We ran transition-state theory on HSE06-D3(BJ)//r²SCAN+rVV10 on (2,4-dimethylpentadienyl)(ethylcyclopentadienyl)ruthenium adsorbed on a full inhibitor layer of acetic acid (bound by AcOH + OH* → C2H3O2* + H2O; 0.7 per nm²) on methylated a-SiO2 (SiOCH model) with 2.8 Si-CH3 and 1.4 OH per nm² (10 Pa gas pressure, 1.45 nm² cell) (remark: not checked against measurements; one patch of a glass that a learned potential made; the slab may have a lower form; with estimated vibrations) and found that its log10 of the equilibrium fractional coverage of the molecular (non-dissociated) precursor state at 250 °C, ignoring its reactions is -8.3.